Computed values

DFT-r2SCAN predicts that LaAgPb (P63mc) has a G-modulus of 34.5 GPa, a Young's modulus (Y) of 87.5 GPa, a Poisson ratio (ν) of 0.27, a calculated density of 9.10 g/cc, a K of 61.1 GPa and a universal elastic anisotropy index of 0.21.
r2SCAN + spin-orbit coupling gives K2TiI6O18 (R-3) a magnitude of the valence-band spin splitting of 0.00 meV, a VB spin-splitting coefficient α of 0.00 eV Å, a CB spin splitting of 0.00 meV and a CB spin-splitting coefficient α of 0.00 eV Å.